HSE06 on r2SCAN+rVV10 geometries predicts that an AbC-AbC-stacked parallel HfSe₂ bilayer (atomic planes listed from the bottom, A/B/C for anions and a/b/c for cations) (remark: not checked against measurements) has a Γ-point valence band edge referenced to the upper vacuum level of -6.069 eV, a layer 1 character of the valence-band maximum (bottom layer = 1) of 50 %, a layer 2 character of the valence-band maximum (bottom layer = 1) of 50 %, an E_C(M) − E_vac,top of -4.853 eV, a layer 1 contribution to the CBM (layers counted from the bottom) of 50 % and a layer 2 contribution to the CBM (layers counted from the bottom) of 50 %. DFT-LDA predicts that a parallel bilayer of HfS2 on H-MoTe2 in AbA CaB stacking (atomic planes listed from the bottom, A/B/C for anions, layers strained to share one in-plane unit cell) (remark: not checked against measurements; rough, as the gap is nearly or fully closed) has an E_VBM − E_vac (top side) of -5.528 eV and an E_C − E_vac,top of -5.547 eV. HSE06 on r2SCAN+rVV10 geometries predicts that an α-In₂Se₃-structured In₂S₃ single layer (relaxed from a polar start, fourfold metal below and sixfold above) (remark: not checked against measurements; another form is lower than the polar one) has a valence band maximum at 0.25 of the way from Γ to M relative to the upper vacuum level of -7.748 eV and a Γ-valley conduction band edge E_c relative to the vacuum level on the upper side of -5.667 eV. rev-vdW-DF2 predicts that a parallel bilayer of H-WTe2 on H-MoTe2 in AbA CaC stacking (atomic planes listed from the bottom, A/B/C for anions, layers strained to share one in-plane unit cell) (remark: not checked against measurements) has an E_VBM − E_vac (top side) of -4.917 eV and an E_C − E_vac,top of -3.875 eV. optB86b-vdW predicts that a 3-layer stack of H-MoTe2 in AbA BcB AbA stacking (atomic planes listed from the bottom, A/B/C for anions and a/b/c for cations) (remark: not checked against measurements) has an E_VBM − E_vac (top side) of -4.946 eV and an E_C − E_vac,top of -4.029 eV. rev-vdW-DF2 with spin-orbit coupling gives a 5-layer stack of WS2 in AbA BcB CbC BaB AbA stacking (atomic planes listed from the bottom, A/B/C for anions and a/b/c for cations) (remark: not checked against measurements) a Γ-point valence band edge referenced to the upper vacuum level of -5.397 eV, a layer 1 character of the valence-band maximum (bottom layer = 1) of 2 %, a layer 2 character of the valence-band maximum (bottom layer = 1) of 15 %, a layer 3 character of the valence-band maximum (bottom layer = 1) of 34 %, a layer 4 character of the valence-band maximum (bottom layer = 1) of 38 % and a layer 5 character of the valence-band maximum (bottom layer = 1) of 10 %. HSE06 on r2SCAN+rVV10 geometries gives the AbbA CbA structure of the antiparallel (AP) bilayer with HfS₂ above GaS (atomic planes listed from the bottom, A/B/C for anions, layers strained to share one in-plane unit cell) (remark: not checked against measurements) a highest valence-band energy minus the top-side vacuum energy, at 0.20 of the way from the Γ point to the K point of -6.646 eV, a layer 1 character of the valence-band maximum (bottom layer = 1) of 88 %, a layer 2 character of the valence-band maximum (bottom layer = 1) of 12 %, an E_C(M) − E_vac,top of -4.985 eV, a layer 1 contribution to the CBM (layers counted from the bottom) of 1 % and a layer 2 contribution to the CBM (layers counted from the bottom) of 99 %. rev-vdW-DF2 with spin-orbit coupling predicts that H-WSTe on MoSe₂ (bilayer, AbA BaB, Te-W-S bottom to top) (atomic planes listed from the bottom, A/B/C for anions, layers strained to share one in-plane unit cell) (remark: not checked against measurements) has a highest valence-band energy minus the top-side vacuum energy, at 0.06 of the way from the Γ point to the K point of -5.939 eV, a layer 1 character of the valence-band maximum (bottom layer = 1) of 3 %, a layer 2 character of the valence-band maximum (bottom layer = 1) of 97 %, a K-point conduction-band minimum (CBM) measured from the upper-surface vacuum level of -5.362 eV, a layer 1 contribution to the CBM (layers counted from the bottom) of 100 % and a layer 2 contribution to the CBM (layers counted from the bottom) of 0.00 %. optB86b-vdW predicts that an antiparallel bilayer of GaSe-type AlTe on InSe in AbbA CbbC stacking (sites lettered from the bottom, anions in capitals, strained to a common lattice) (remark: not checked against measurements) has an E_VBM − E_vac (top side) of -5.347 eV and an E_C − E_vac,top of -4.335 eV. optB86b-vdW gives an R-stacked bilayer of trigonal prismatic MoS₂ with the top-layer anions directly above the bottom-layer metal atoms (+2% equibiaxial strain, bottom-up stacking notation, uppercase anions) (remark: not checked against measurements) an E_VBM − E_vac (top side) of -5.586 eV and an E_C − E_vac,top of -4.737 eV. rev-vdW-DF2 with spin-orbit coupling gives the HfS₂/Ga₂S₃ heterobilayer with polar α-In₂Se₃-type Ga₂S₃ (1×1/1×1 stack, matching strain applied to the polar layer, its 6-fold side facing HfS₂ and its polarization P pointing away) (remark: not checked against measurements) a Γ-point valence band edge referenced to the upper vacuum level of -6.454 eV, a layer 1 character of the valence-band maximum (bottom layer = 1) of 0.00 %, a layer 2 character of the valence-band maximum (bottom layer = 1) of 100 %, an E_C(M) − E_vac,top of -5.404 eV, a layer 1 contribution to the CBM (layers counted from the bottom) of 13 % and a layer 2 contribution to the CBM (layers counted from the bottom) of 87 %. optB86b-vdW predicts that the AbC/AcB structure of antiparallel (AP) bilayer ZrSe₂ (atomic planes listed from the bottom, A/B/C for anions and a/b/c for cations) (remark: not checked against measurements) has an E_VBM − E_vac (top side) of -5.612 eV and an E_C − E_vac,top of -5.302 eV. HSE06 on r2SCAN+rVV10 geometries gives an α-In2Se3-type monolayer of Ga2Se3 (at +2% biaxial strain, relaxed from a polar start, fourfold metal below and sixfold above) (remark: not checked against measurements; another form is lower than the polar one) a valence band maximum at 0.33 of the way from Γ to M relative to the upper vacuum level of -6.768 eV and a Γ-valley conduction band edge E_c relative to the vacuum level on the upper side of -5.073 eV. DFT-LDA predicts that a parallel bilayer of SnS2 on ZrS2 in AbC BcA stacking (sites lettered from the bottom, anions in capitals, strained to a common lattice) (remark: not checked against measurements) has an E_VBM − E_vac (top side) of -6.586 eV and an E_C − E_vac,top of -5.712 eV. r2SCAN+rVV10 gives a SnS₂ monolayer on a polar CuInP₂Se₆ monolayer (√3×√3/1×1 supercell, twist angle 30°, polar layer strained to match, its polarization pointing toward SnS₂, which is on its Cu side) (remark: not checked against measurements) a valence band maximum relative to the vacuum above (at Γ in the supercell's folded zone) of -5.677 eV, a layer 1 character of the valence-band maximum (bottom layer = 1) of 100 %, a layer 2 character of the valence-band maximum (bottom layer = 1) of 0.00 %, a conduction band minimum relative to the vacuum above (at M in the supercell's folded zone) of -5.140 eV, a layer 1 contribution to the CBM (layers counted from the bottom) of 5 % and a layer 2 contribution to the CBM (layers counted from the bottom) of 95 %. DFT-LDA gives a 4-layer stack of GaSe in AbbA BccB AbbA BccB stacking (atomic planes listed from the bottom, A/B/C for anions and a/b/c for cations) (remark: not checked against measurements) an E_VBM − E_vac (top side) of -5.337 eV and an E_C − E_vac,top of -4.149 eV. DFT (r2SCAN) gives ML CuInP₂S₆ (CuInP₂S₆ prototype) (under -4% biaxial strain, relaxed from a polar initial structure, polarization up) (remark: not checked against measurements) an E_VBM − E_vac (top side) of -5.706 eV and an E_C − E_vac,top of -3.422 eV. DFT (r2SCAN) predicts that monolayer SnSe in the SnS structure (armchair-direction strain of +2%, laterally clamped, geometry optimization from a polar state) (remark: not checked against measurements) has an E_VBM − E_vac (top side) of -4.833 eV and an E_C − E_vac,top of -3.272 eV. r2SCAN+rVV10 predicts that an antiparallel bilayer of BN in Ab Cb stacking (atomic planes listed from the bottom, A/B/C for anions and a/b/c for cations) (remark: not checked against measurements) has a highest valence-band energy minus the top-side vacuum energy, at 0.98 of the way from the Γ point to the K point of -6.066 eV, a layer 1 character of the valence-band maximum (bottom layer = 1) of 50 %, a layer 2 character of the valence-band maximum (bottom layer = 1) of 50 %, a K-point conduction-band minimum (CBM) measured from the upper-surface vacuum level of -1.247 eV, a layer 1 contribution to the CBM (layers counted from the bottom) of 50 % and a layer 2 contribution to the CBM (layers counted from the bottom) of 50 %. optB86b-vdW predicts that trilayer MoS₂–WS₂–WS₂ stacked AbA–CaC–AcA from the bottom up (atomic planes listed from the bottom, A/B/C for anions, layers strained to share one in-plane unit cell) (remark: not checked against measurements) has an E_VBM − E_vac (top side) of -5.418 eV and an E_C − E_vac,top of -4.288 eV. rev-vdW-DF2 gives a bilayer of α-In2Se3-type Ga2S3 (fourfold side up) on α-In2Se3-type Ga2S3 (fourfold side down) in AbBcA CaBbC stacking (sites lettered from the bottom, anions in capitals) (remark: not checked against measurements) an E_VBM − E_vac (top side) of -5.521 eV and an E_C − E_vac,top of -3.985 eV. rev-vdW-DF2 with spin-orbit coupling predicts that a bilayer of GaSe-type In2SSe (Se-In-In-S from the bottom) on InSe in AbbA CaaC stacking (atomic planes listed from the bottom, A/B/C for anions, layers strained to share one in-plane unit cell) (remark: not checked against measurements) has a highest valence-band energy minus the top-side vacuum energy, at 0.19 of the way from the Γ point to the K point of -6.089 eV, a layer 1 character of the valence-band maximum (bottom layer = 1) of 49 %, a layer 2 character of the valence-band maximum (bottom layer = 1) of 51 %, a Γ-valley conduction band edge E_c relative to the vacuum level on the upper side of -5.106 eV, a layer 1 contribution to the CBM (layers counted from the bottom) of 42 % and a layer 2 contribution to the CBM (layers counted from the bottom) of 58 %. rev-vdW-DF2 with spin-orbit coupling predicts that a bilayer of WSSe (S-W-Se from the bottom) in AbA BaB stacking (atomic planes listed from the bottom, A/B/C for anions and a/b/c for cations) (remark: not checked against measurements) has a VBM at K relative to the vacuum level above of -4.441 eV, a layer 1 character of the valence-band maximum (bottom layer = 1) of 99 %, a layer 2 character of the valence-band maximum (bottom layer = 1) of 1 %, a conduction band minimum at 0.55 of the way along Γ–K relative to the top vacuum level of -3.668 eV, a layer 1 contribution to the CBM (layers counted from the bottom) of 8 % and a layer 2 contribution to the CBM (layers counted from the bottom) of 92 %. r2SCAN+rVV10 gives a parallel bilayer of MgCl2 on H-MoTe2 in AbA BcA stacking (atomic planes listed from the bottom, A/B/C for anions, layers strained to share one in-plane unit cell) (remark: not checked against measurements) a VBM at K relative to the vacuum level above of -4.947 eV, a layer 1 character of the valence-band maximum (bottom layer = 1) of 100 %, a layer 2 character of the valence-band maximum (bottom layer = 1) of 0.00 %, a K-point conduction-band minimum (CBM) measured from the upper-surface vacuum level of -3.819 eV, a layer 1 contribution to the CBM (layers counted from the bottom) of 100 % and a layer 2 contribution to the CBM (layers counted from the bottom) of 0.00 %. DFT-LDA predicts that an R-stacked bilayer of trigonal prismatic MoSe₂ with the top-layer anions directly above the bottom-layer metal atoms (+1% equibiaxial strain, bottom-up stacking notation, uppercase anions) (remark: not checked against measurements) has an E_VBM − E_vac (top side) of -5.265 eV and an E_C − E_vac,top of -4.221 eV. HSE06 on r2SCAN+rVV10 geometries predicts that 4 ML WSe₂ with layer sequence (AbA)(BcB)(CaC)(AbA) (atomic planes listed from the bottom, A/B/C for anions and a/b/c for cations) (remark: not checked against measurements) has a Γ-point valence band edge referenced to the upper vacuum level of -5.323 eV, a layer 1 character of the valence-band maximum (bottom layer = 1) of 5 %, a layer 2 character of the valence-band maximum (bottom layer = 1) of 30 %, a layer 3 character of the valence-band maximum (bottom layer = 1) of 48 %, a layer 4 character of the valence-band maximum (bottom layer = 1) of 18 % and a conduction band minimum at 0.53 of the way along Γ–K relative to the top vacuum level of -3.643 eV. rev-vdW-DF2 gives the AbC/AcB structure of antiparallel (AP) bilayer PtSe₂ (atomic planes listed from the bottom, A/B/C for anions and a/b/c for cations) (remark: not checked against measurements) an E_VBM − E_vac (top side) of -5.239 eV and an E_C − E_vac,top of -4.739 eV. optB86b-vdW predicts that an antiparallel bilayer of CdI2-type CaCl2 on InSe in AbbA BaC stacking (atomic planes listed from the bottom, A/B/C for anions, layers strained to share one in-plane unit cell) (remark: not checked against measurements) has an E_VBM − E_vac (top side) of -6.064 eV and an E_C − E_vac,top of -4.514 eV. r2SCAN+rVV10 predicts that monolayer GeS in the SnS structure (biaxially strained by -4%, initialized in a polar state and then relaxed) (remark: not checked against measurements) has a valence band maximum relative to the vacuum above (at 0.78 of the way from Γ to X) of -5.119 eV and a Γ-valley conduction band edge E_c relative to the vacuum level on the upper side of -3.644 eV. DFT-LDA gives a 4-layer stack of InSe in AbbA CaaC AbbA BccB stacking (atomic planes listed from the bottom, A/B/C for anions and a/b/c for cations) (remark: not checked against measurements) an E_VBM − E_vac (top side) of -5.550 eV and an E_C − E_vac,top of -4.873 eV. HSE06 on r2SCAN+rVV10 geometries predicts that a parallel bilayer of SnSe2 on HfSe2 in AbC BcA stacking (sites lettered from the bottom, anions in capitals, strained to a common lattice) (remark: not checked against measurements) has a Γ-point valence band edge referenced to the upper vacuum level of -6.248 eV, a layer 1 character of the valence-band maximum (bottom layer = 1) of 98 %, a layer 2 character of the valence-band maximum (bottom layer = 1) of 2 %, an E_C(M) − E_vac,top of -5.089 eV, a layer 1 contribution to the CBM (layers counted from the bottom) of 24 % and a layer 2 contribution to the CBM (layers counted from the bottom) of 76 %. HSE06 on r2SCAN+rVV10 geometries gives the MoSe₂/Ga₂Se₃ heterobilayer with polar α-In₂Se₃-type Ga₂Se₃ (2×2/√3×√3 interface, twist θ = 30°, polar sheet strained to commensurability, its P away from MoSe₂, contact on its CN = 6 side) (remark: not checked against measurements) a valence band maximum relative to the vacuum above (at K in the supercell's folded zone) of -5.734 eV, a layer 1 character of the valence-band maximum (bottom layer = 1) of 0.00 %, a layer 2 character of the valence-band maximum (bottom layer = 1) of 100 %, a conduction-band minimum (CBM) at Γ in the folded zone, measured from the upper vacuum level of -4.824 eV, a layer 1 contribution to the CBM (layers counted from the bottom) of 96 % and a layer 2 contribution to the CBM (layers counted from the bottom) of 4 %.